[RPBE] in-plane Al diffusion along the coincidence interface between Cu(111) and Si-terminated 3C-SiC(111), commensurate 13:9 interface supercell, rotated 13.9°, SiC strained -1.4%/-1.4% (remark: the same calculation in r2SCAN missed its lab check; an idealized interface): activation energy for migration of the Al–vacancy pair on Cu sites along [-101] = 0.69 eV, activation energy for migration of the Al–vacancy pair on Cu sites along [1-21] = 0.69 eV
[DFT (PBEsol)] Al diffusion along the Σ3(112)[1-10] symmetric tilt GB in fcc Cu (remark: the same calculation in r2SCAN missed its lab check): activation energy for migration of the Al–vacancy pair on Cu sites along [1-10] = 0.49 eV, activation energy for migration of the Al–vacancy pair on Cu sites along [11-1] = 0.77 eV, aluminum interstitial or interstitialcy migration barrier in the [1-10] direction = 0.61 eV, aluminum interstitial or interstitialcy migration barrier in the [11-1] direction = 0.63 eV